Simulation summary

With r2SCAN, we obtain for BaSrMn2O6 (space group No. 187) (remark: not the ground state) a lattice constant a of 5.589 Å, a c-axis length of 4.860 Å, a density of 5.443 g/cm^3, an average nearest-neighbor distance of 2.081 Å, a shortest Mn–neighbor distance in the first coordination shell of 1.900 Å and a longest center-to-vertex distance in the Mn coordination polyhedron of 1.903 Å.